At the r2SCAN meta-GGA level, NaSmGeO4 (space group Pnma) shows a mean Bader atomic volume of sodium of 8.5 Å3, a mean Bader atomic volume of samarium of 16.2 Å3, a mean Bader atomic volume of germanium of 8.1 Å3 and a mean Bader atomic volume of oxygen of 17.2 Å3.

At the r2SCAN+rVV10 level, Sr<sub>2</sub>GaAlTe<sub>5</sub> (space group Cmc2<sub>1</sub>) shows a mean Bader atomic volume of strontium of 20.6 Å3, a mean Bader atomic volume of gallium of 17.1 Å3, a mean Bader atomic volume of aluminum of 9.3 Å3 and a mean Bader atomic volume of tellurium of 43.3 Å3.

At the r2SCAN meta-GGA level, RbCaCoH<sub>6</sub> (space group F-43m) shows a mean Bader atomic volume of rubidium of 22.1 Å3, a mean Bader atomic volume of calcium of 15.3 Å3, a mean Bader atomic volume of cobalt of 11.2 Å3 and a mean Bader atomic volume of hydrogen of 9.7 Å3.

At the r2SCAN+rVV10 level, Li2TlBiCl6 (space group R-3) shows a mean Bader atomic volume of lithium of 3.7 Å3, a mean Bader atomic volume of thallium of 33.0 Å3, a mean Bader atomic volume of bismuth of 20.0 Å3 and a mean Bader atomic volume of chlorine of 32.2 Å3.

According to r2SCAN meta-GGA, ScNb<sub>2</sub>O<sub>6</sub> (space group P2<sub>1</sub>/c) has a mean Bader atomic volume of scandium of 8.5 Å3, a mean Bader atomic volume of niobium of 9.6 Å3 and a mean Bader atomic volume of oxygen of 13.2 Å3.

According to r2SCAN+rVV10, Li4RaBi2 (space group R-3m) has a mean Bader atomic volume of lithium of 4.4 Å3, a mean Bader atomic volume of radium of 35.9 Å3 and a mean Bader atomic volume of bismuth of 67.1 Å3.

At the r2SCAN meta-GGA level, PrPtSb (space group P63mc) shows a mean Bader atomic volume of praseodymium of 20.8 Å3, a mean Bader atomic volume of platinum of 27.1 Å3 and a mean Bader atomic volume of antimony of 26.7 Å3.

At the r2SCAN+rVV10 level, C<sub>14</sub>H<sub>12</sub>BrNO<sub>2</sub> (space group Pc) shows a mean Bader atomic volume of carbon of 10.0 Å3, a mean Bader atomic volume of hydrogen of 5.8 Å3, a mean Bader atomic volume of oxygen of 15.6 Å3, a mean Bader atomic volume of nitrogen of 15.2 Å3 and a mean Bader atomic volume of bromine of 38.7 Å3.

According to r2SCAN meta-GGA, Lu2Au2In (space group P4/mbm) has a mean Bader atomic volume of lutetium of 14.9 Å3, a mean Bader atomic volume of gold of 27.2 Å3 and a mean Bader atomic volume of indium of 26.5 Å3.

At the r2SCAN meta-GGA level, Ac<sub>3</sub>MnRe<sub>2</sub>N<sub>8</sub> (space group P-3m1) shows a mean Bader atomic volume of manganese of 9.5 Å3, a mean Bader atomic volume of actinium of 22.0 Å3, a mean Bader atomic volume of rhenium of 12.2 Å3 and a mean Bader atomic volume of nitrogen of 14.5 Å3.

At the r2SCAN meta-GGA level, La(SeO<sub>3</sub>)F (space group P2<sub>1</sub>/c) shows a mean Bader atomic volume of lanthanum of 17.5 Å3, a mean Bader atomic volume of selenium of 17.1 Å3, a mean Bader atomic volume of oxygen of 14.6 Å3 and a mean Bader atomic volume of fluorine of 12.3 Å3.

At the r2SCAN meta-GGA level, BaF4 (space group P21/m) shows a mean Bader atomic volume of barium of 22.3 Å3 and a mean Bader atomic volume of fluorine of 12.0 Å3.

At the r2SCAN meta-GGA level, BaLa<sub>2</sub>CrN<sub>4</sub> (space group Cmcm) shows a mean Bader atomic volume of barium of 25.8 Å3, a mean Bader atomic volume of lanthanum of 19.7 Å3, a mean Bader atomic volume of chromium of 9.3 Å3 and a mean Bader atomic volume of nitrogen of 16.6 Å3.

At the r2SCAN+rVV10 level, CsGeSbTe3 (space group P21/m) shows a mean Bader atomic volume of cesium of 39.1 Å3, a mean Bader atomic volume of germanium of 22.1 Å3, a mean Bader atomic volume of antimony of 24.2 Å3 and a mean Bader atomic volume of tellurium of 44.4 Å3.

At the r2SCAN meta-GGA level, Sc<sub>2</sub>TaRh<sub>3</sub> (space group Cmmm) shows a mean Bader atomic volume of scandium of 10.2 Å3, a mean Bader atomic volume of tantalum of 13.9 Å3 and a mean Bader atomic volume of rhodium of 21.5 Å3.

According to r2SCAN+U, Sr<sub>3</sub>InCrO<sub>6</sub> (space group R-3c) has a mean Bader atomic volume of strontium of 16.1 Å3, a mean Bader atomic volume of indium of 13.2 Å3, a mean Bader atomic volume of chromium of 7.6 Å3 and a mean Bader atomic volume of oxygen of 13.8 Å3.

At the r2SCAN meta-GGA level, YAuZn<sub>2</sub>Al (space group Imm2) shows a mean Bader atomic volume of yttrium of 16.3 Å3, a mean Bader atomic volume of gold of 29.6 Å3, a mean Bader atomic volume of zinc of 18.3 Å3 and a mean Bader atomic volume of aluminum of 11.1 Å3.

According to r2SCAN meta-GGA, KLuGe<sub>2</sub>O<sub>6</sub> (space group C2/c) has a mean Bader atomic volume of potassium of 17.6 Å3, a mean Bader atomic volume of lutetium of 11.9 Å3, a mean Bader atomic volume of germanium of 7.9 Å3 and a mean Bader atomic volume of oxygen of 15.7 Å3.

According to r2SCAN meta-GGA, Ca<sub>3</sub>Ru<sub>2</sub>Ge<sub>7</sub> (space group Cmmm) has a mean Bader atomic volume of calcium of 13.6 Å3, a mean Bader atomic volume of ruthenium of 21.5 Å3 and a mean Bader atomic volume of germanium of 22.2 Å3.

At the r2SCAN+rVV10 level, C<sub>6</sub>H<sub>4</sub>N<sub>4</sub>O<sub>2</sub>Zn (space group P2<sub>1</sub>2<sub>1</sub>2<sub>1</sub>) shows a mean Bader atomic volume of zinc of 10.2 Å3, a mean Bader atomic volume of carbon of 9.6 Å3, a mean Bader atomic volume of oxygen of 15.9 Å3, a mean Bader atomic volume of nitrogen of 13.7 Å3 and a mean Bader atomic volume of hydrogen of 6.3 Å3.

According to r2SCAN meta-GGA, RhIrZn<sub>6</sub> (space group Pmm2) has a mean Bader atomic volume of rhodium of 17.7 Å3, a mean Bader atomic volume of iridium of 20.0 Å3 and a mean Bader atomic volume of zinc of 11.8 Å3.

According to r2SCAN+rVV10, C<sub>11</sub>H<sub>10</sub>AuCl<sub>4</sub>N (space group P-1) has a mean Bader atomic volume of nitrogen of 13.2 Å3, a mean Bader atomic volume of hydrogen of 5.7 Å3, a mean Bader atomic volume of gold of 19.8 Å3, a mean Bader atomic volume of carbon of 10.7 Å3 and a mean Bader atomic volume of chlorine of 28.9 Å3.

According to r2SCAN meta-GGA, YMg<sub>5</sub> (space group P-62m) has a mean Bader atomic volume of yttrium of 24.8 Å3 and a mean Bader atomic volume of magnesium of 23.6 Å3.

At the r2SCAN+rVV10 level, VTcSe<sub>4</sub> (space group Cm) shows a mean Bader atomic volume of vanadium of 9.1 Å3, a mean Bader atomic volume of technetium of 14.2 Å3 and a mean Bader atomic volume of selenium of 24.6 Å3.